Computed values

Q: What does LDA give for CsB3S5 (P1, triclinic) (remark: doubtful: it includes the strain energy of another functional's geometry)?
A: The E_f is -0.7 eV/atom.

Task: estimate the r²SCAN result for CaHfSiGeO7 (P1, triclinic).
Answer: volume per atom 13 A^3/atom

Task: estimate the PBEsol result for HfGeO4 (I-4m2, tetragonal) (in the unit cell of TiGeO4).
Answer: bulk modulus K 284 GPa
Measurements on unstrained HfGeO4 (I41/a) find a bulk modulus of 242 GPa.

Task: estimate the PET-OMat-S (machine-learned potential) result for In4SbAs3Si4S4 (R3m, rhombohedral) (remark: without LO-TO splitting).
Answer: highest optical phonon frequency at Γ 314 cm-1

Q: What does r2SCAN+D3(BJ) give for NaScO2 (R-3m, rhombohedral) (remark: doubtful)?
A: The hole effective mass m_h* harmonically averaged over directions is 0.979 m0.

Task: estimate the r2SCAN-L result for HgZn2S2Te (P3m1) (remark: doubtful: it includes the strain energy of another functional's geometry).
Answer: E_f -0.5 eV/atom

Task: estimate the LDA result for CrIr3 (Pm-3m, cubic) ([110], [001] shear strain component = +2.25%).
Answer: density of states within about 0.2 eV of the Fermi energy 0.742 states/eV per atom, average Fermi velocity 5.531 10⁵ m/s, spin polarization ratio near the Fermi energy 35.03 % and maximum local spin moment 1.308 μB

Q: What does rev-vdW-DF2 give for HfWS4 (C2/m, monoclinic)?
A: The E_f is -1.1 eV/atom.

Task: estimate the HISS result for Ti6CuRhPt4 (Pmmm).
Answer: calculated E_g 0.0 eV

Q: What does optB88-vdW give for VTi2Si3C6 (P3m1, trigonal) (ε_[11-20] = -2%, uniaxial)?
A: The density of states within about 0.4 eV of the Fermi energy is 0.299 states/eV per atom.

Task: estimate the r2SCAN+D3(BJ) result for TaW3Se8 (P-6m2) (-1% uniaxial strain along [11-20]).
Answer: volume per atom 21 A^3/atom

Q: What does r²SCAN give for YRu2Hg3 (P6/mmm) (on the lattice of YRu2Zn3)?
A: The S-wave velocity of the polycrystalline material is 2.469 km/s and the Debye temperature Θ_D from the average sound velocity is 326.6 K.